Simulation summary

Task: estimate the PET-MAD-S 1.6 (machine-learned potential) result for KLiSe (space group No. 129) (+0.75% biaxial strain parallel to (110)).
Answer: ΔE vs. the undeformed cell 0.432 meV per atom and mean in-plane stress σ_∥ (positive = tensile) 0.386 GPa

Q: What does PBE+D3(BJ) give for AlBAs2 (space group P-4m2) (+1% uniaxial strain along [100], other dimensions held)?
A: The ΔE vs. the undeformed cell is 1.010 meV per atom and the uniaxial stress σ (positive in tension) is 1.796 GPa.